Calculations on wurtzite AlN with Zn on 16.7% of the cation sites and Zr on 16.7% of the cation sites ((0001) film at -1% biaxial strain, one quasi-random Al32Zn8Zr8N48 cell) with PBEsol (remark: not checked against measurements) yield an a-axis lattice constant of 3.193 Å and a c lattice parameter of 5.105 Å.
With HSE06 on r²SCAN+rVV10 geometries, we obtain for antipolar orthorhombic (Pbca) HfO2 with Zr on 25% of the cation sites, with the dopants filling adjacent cation planes in turn, normal to the polar phase's c axis (stress-free, Hf24Zr8O64 cell) (remark: not checked against measurements) an energy above the polar orthorhombic phase (Pca2_1) of -11.9 meV per formula unit.
Calculations on an In atom (bonded to 4 O and 1 H; to 5 O without the defect; 2.19 Å from the defect) at an O vacancy holding two H (charge 0; as two H on metals; the missing O was bonded to 1 In, 1 Ga and 1 Zn; nearest metals Ga at 1.8 Å, Zn at 2.2 Å, In at 2.3 Å, Zn at 2.8 Å and Ga at 3.6 Å) in a-InGaZnO<sub>4</sub> with LAK on r²SCAN geometries (remark: such values missed their lab check, which had only other elements; a learned potential made the glass; includes a lasting rearrangement of the glass) yield a ¹¹⁵In nuclear quadrupole coupling constant (C_Q) of -360 MHz.
With r²SCAN+rVV10, we obtain for the reaction Si-H* + AcOH → Si-OAc* + H2 (AcOH = acetic acid) on silicon (100) surface, 2×1 dimer reconstruction, with one hydrogen atom on each dimer atom (cell footprint 1.18 nm²) (remark: this method missed its lab check on barriers) a surface reaction barrier starting from the adsorbed state of 1.10 eV and an E<sub>TS</sub> − E(separated reactants) of 0.74 eV.
With PBE0-D3(BJ)//ωB97X-D3(BJ), we obtain for a ligand-exchange intermediate for CuI(g) + BH<sub>3</sub>(g) → CuH(g) + BH<sub>2</sub>I(g) (singlet state, off-pathway, with both old and new bonds present) (remark: not checked against measurements) an enthalpy relative to the separated reactants at 298 K of -100.8 kJ mol⁻¹.
With scalar-relativistic LDA, we obtain for an isolated pair of neutral Cl and Ru atoms (lowest electronic state found, relative to the separate atoms) (remark: not checked against measurements) an interaction energy ΔE<sub>int</sub> at 1.2 Å of 37.41 eV, an interaction energy ΔE<sub>int</sub> at 1.3 Å of 21.97 eV, an interaction energy ΔE<sub>int</sub> at 1.4 Å of 12.11 eV, an interaction energy ΔE<sub>int</sub> at 1.5 Å of 5.775 eV, an interaction energy ΔE<sub>int</sub> at 1.6 Å of 1.467 eV and an interaction energy ΔE<sub>int</sub> at 1.8 Å of -2.976 eV.
Calculations on a B atom (in B2H6; bonded to 4 H) of reacted B2H6 (rearranged) on adsorbate-free Ge(100) with buckled Ge-Ge dimers in a p(2×2) arrangement (surface coverage 0.78 nm⁻²) with r²SCAN+rVV10 (remark: other products may be lower) yield a smallest bond length d(B–H) of 1.19 Å, a longest B–H bond of 1.32 Å and a height above the topmost non-hydrogen atom of the adsorbate-free surface of 1.9 Å.
Calculations on the IrSi(011) slab with one Mg atom substituted at the Ir site 3.5 Å below its Si-terminated surface (axis convention b < a < c) with BEEF-vdW on rescaled rev-vdW-DF2 geometries (remark: the same calculation in rev-vdW-DF2 missed its lab check on pure metals) yield an energy to replace one iridium atom with magnesium using the elemental solids as reservoirs of 0.75 eV.